Computed values

When tantalum-site antimony in hexagonal TaNb2MoS8 (P-6m2) (1 of 4 replaced) is calculated with MS-PBEl (remark: doubtful), the total magnetization of the cell is 6.745 μ_B.
We ran r²SCAN on Li substituting for Ni in NiCuSn2 (Pmma) (1 in 8) and found that its DOS near EF (about ±0.4 eV) is 0.443 states/eV per atom.
When the neutral gallium vacancy (site 1 of 3) in rhombohedral Ga3B2P5 (R3m) (30-atom host supercell, chemical potentials taken from the elemental phases) is calculated with PBEsol, the defect formation enthalpy ΔHf is 2.43 eV.
We ran r²SCAN on indium-site hafnium in zinc-blende InP (F-43m) (1 of 16 replaced) and found that its cell length a is 5.909 Å, its average distance from the dopant site to its 4 nearest neighbors is 2.516 Å and its per-atom volume change ΔV/V0 is 0.212 %.
When a neutral Ag-on-Rh antisite in Rh2AgZn3 (P4/mmm) (24-atom cell, from the pure elements) is calculated with PBEsol, the defect formation enthalpy ΔHf is 0.63 eV.
We ran HSE06 on Co substituting for Pt (site 3 of 3) in PtS (P42/m) (6.25% Co) and found that its cell length a is 6.418 Å, its cell parameter along the c axis is 6.589 Å, its average distance from the dopant site to its 4 nearest neighbors is 2.304 Å and its per-atom volume change ΔV/V0 is -0.527 %.
We ran HSE06 on neutral carbon in an interstitial position in orthorhombic Ti5Ru6Al (Immm) (24 atoms per supercell) (remark: doubtful: the average over energy may be far from the value at the Fermi level itself, and can even change the other way) and found that its DOS near EF (about ±0.4 eV) is 0.217 states/eV per atom.
We ran rMGGAC on the (100) surface of monoclinic AcHO2 (P21) (17.0-Å-thick slab) and found that its electron affinity (EA) is 0.76 eV.